First-principles data

When orthorhombic YbAgSb [Pnma, No. 62] is calculated with r2SCAN meta-GGA, the nearest-neighbour bond length d(Ag–Sb) is 2.85 angstrom and the nearest-neighbour bond length d(Yb–Sb) is 3.14 angstrom.
We ran r2SCAN+rVV10 on NaAg3HfSe4 [P-43m] and found that its nearest-neighbour bond length d(Hf–Se) is 2.54 angstrom, its nearest-neighbour bond length d(Ag–Se) is 2.66 angstrom and its nearest-neighbour bond length d(Na–Se) is 2.88 angstrom.
We ran r2SCAN meta-GGA on tetragonal Sc3Ru4Si [P4/mmm, No. 123] and found that its nearest-neighbour bond length d(Ru–Si) is 2.58 angstrom and its nearest-neighbour bond length d(Sc–Ru) is 2.73 angstrom.
When trigonal CsYCdCl6 [P312, No. 149] is calculated with r2SCAN+rVV10, the nearest-neighbour bond length d(Cd–Cl) is 2.63 angstrom, the nearest-neighbour bond length d(Y–Cl) is 2.64 angstrom and the nearest-neighbour bond length d(Cs–Cl) is 3.43 angstrom.
When Cs4MnF6 [R-3c] is calculated with r2SCAN+U, the nearest-neighbour bond length d(Mn–F) is 2.15 angstrom and the nearest-neighbour bond length d(Cs–F) is 2.89 angstrom.
When tetragonal Sc2IrIn [P4/mmm, No. 123] is calculated with r2SCAN meta-GGA, the nearest-neighbour bond length d(Sc–Ir) is 2.78 angstrom and the shortest In–In distance is 3.14 angstrom.
We ran r2SCAN+rVV10 on monoclinic C2H6N2O2 [P21/c, No. 14] and found that its nearest-neighbour bond length d(H–O) is 0.99 angstrom, its nearest-neighbour bond length d(H–N) is 1.01 angstrom, its nearest-neighbour bond length d(C–H) is 1.09 angstrom and its nearest-neighbour bond length d(C–O) is 1.26 angstrom.
When YRh4Al8 [I4/mmm] is calculated with r2SCAN meta-GGA, the nearest-neighbour bond length d(Rh–Al) is 2.56 angstrom and the nearest-neighbour bond length d(Y–Al) is 2.96 angstrom.
When cubic KTaO3 is calculated with r2SCAN meta-GGA, the nearest-neighbour bond length d(Ta–O) is 2.00 angstrom and the nearest-neighbour bond length d(K–O) is 2.82 angstrom.
We ran r2SCAN+U on triclinic Tl2PuI4Br2 [P-1, No. 2] and found that its nearest-neighbour bond length d(Pu–Br) is 2.77 angstrom, its nearest-neighbour bond length d(Pu–I) is 3.00 angstrom and its nearest-neighbour bond length d(Tl–Br) is 3.33 angstrom.
When monoclinic RbAg2BrCl2 [P21/m, No. 11] is calculated with r2SCAN+rVV10, the nearest-neighbour bond length d(Ag–Cl) is 2.54 angstrom, the nearest-neighbour bond length d(Ag–Br) is 2.76 angstrom and the nearest-neighbour bond length d(Rb–Cl) is 3.29 angstrom.
When monoclinic C12H19Cl3O2 [P21, No. 4] is calculated with r2SCAN+rVV10, the nearest-neighbour bond length d(C–H) is 1.09 angstrom, the nearest-neighbour bond length d(C–O) is 1.20 angstrom, the shortest C–C distance is 1.51 angstrom and the nearest-neighbour bond length d(C–Cl) is 1.77 angstrom.